Calculated properties

- zirconium aluminum carbide (Zr5Al2C3) (R-3m): r2SCAN volume 16.6 Å³/atom
- NbW3S2Se6 (Pm): GFN1-xTB (tight binding) volume 18.0 Å³/atom
- Ni3ISn2N (R3m), -1.5% axial strain in the [1-100] direction: PBEsol volume 16.9 Å³/atom
- W2Mo2SeS7 (Cm): GFN1-xTB (tight binding) volume 17.5 Å³/atom
- Ag-Au-Bi compound AgAu2Bi (F-43m): PBE+D3(BJ) volume 20.2 Å³/atom
- BaCaTi2O6 (P4/mmm), at 8 GPa: r2SCAN volume 11.6 Å³/atom
- barium lead tin oxide (BaPbSn2O6) (P4/mmm), at 15 GPa: PET-OMat-S (machine-learned potential) volume 13.2 Å³/atom
- In2SbBi (P4mm), +1.5% axial strain in the [100] direction: PBE+D3(BJ) volume 28.5 Å³/atom